Compound & Space group & Case & Functional & Remark & Result \\
\hline
HfTi2C2N & P3m1 & (11-20) surface, 7.8 Å film & PBEsol & - & electronic DOS in a window of about ±0.2 eV centered on the Fermi energy 0.322 states/eV per atom \\
MoSi2-type Au2Al & - & (100) surface, slab thickness = 6.7 Å & PBEsol & - & electronic DOS in a window of about ±0.2 eV centered on the Fermi energy 0.400 states/eV per atom \\
Y2GaTe & No. 63 & (001) surface, slab thickness = 4.1 Å & PBEsol & - & electronic DOS in a window of about ±0.2 eV centered on the Fermi energy 0.697 states/eV per atom \\
Al2Cu & - & thin film exposing the (010) face, roughly 8 Å in thickness, a {110} face of the cubic parent, outermost copper substituted with nickel & HISS+SOC & - & electronic DOS in a window of about ±0.2 eV centered on the Fermi energy 0.275 states/eV per atom \\
Y2SnC & P63/mmc & (10-10) surface, 15.5 Å film & r²SCAN & - & electronic DOS in a window of about ±0.2 eV centered on the Fermi energy 0.355 states/eV per atom \\
Ir3InAl2 & No. 123 & (110) surface, slab thickness = 10.5 Å & r2SCAN+rVV10 & - & electronic DOS in a window of about ±0.2 eV centered on the Fermi energy 0.426 states/eV per atom \\
Ta2RuSi2 & C2/m & - & PBEsol & - & electronic DOS in a window of about ±0.2 eV centered on the Fermi energy 0.428 states/eV per atom; G_Hill 108.7 GPa; Young's modulus (Voigt–Reuss–Hill average) 282.6 GPa; Poisson's ratio νH in the Hill approximation 0.300; vL (polycrystal) 5.717 km s⁻¹; polycrystalline shear wave velocity 3.058 km s⁻¹ \\
BaAg4Sb2 & No. 136 & (100) surface, slab thickness = 12.7 Å & HISS & - & electronic DOS in a window of about ±0.2 eV centered on the Fermi energy 0.213 states/eV per atom \\
CaZn2Al2 & No. 129 & - & OFR2 & doubtful & electronic DOS in a window of about ±0.2 eV centered on the Fermi energy 0.327 states/eV per atom \\
NbMoS3Se & No. 6 & 2D form, 1-layer slab & rVV10 & - & electronic DOS in a window of about ±0.2 eV centered on the Fermi energy 0.641 states/eV per atom \\
Pt3Ga & - & (101) film, about 9 Å thick, with Pd for the outermost Pt & PBEsol & - & electronic DOS in a window of about ±0.2 eV centered on the Fermi energy 0.708 states/eV per atom \\
Mn2Bi3 & - & thin film exposing the (0001) face, with a thickness of about 9 Å & PBEsol & - & electronic DOS in a window of about ±0.2 eV centered on the Fermi energy 0.785 states/eV per atom; spin polarization P close to the Fermi level -8.45 %; max. atomic spin moment ms 3.844 μ_B \\
Fe3Pt2Pd & No. 123 & (110) surface, slab thickness = 7.6 Å & PBEsol & - & electronic DOS in a window of about ±0.2 eV centered on the Fermi energy 1.055 states/eV per atom; spin polarization P close to the Fermi level -57.95 %; max. atomic spin moment ms 3.146 μ_B \\
TiCo & Cmcm & - & PBEsol & - & electronic DOS in a window of about ±0.2 eV centered on the Fermi energy 0.562 states/eV per atom \\
Rh2AgSn4 & No. 166 & - & r²SCAN & - & electronic DOS in a window of about ±0.2 eV centered on the Fermi energy 0.397 states/eV per atom \\
V2CAs2 & R-3m & - & HSE12s & - & electronic DOS in a window of about ±0.2 eV centered on the Fermi energy 0.422 states/eV per atom \\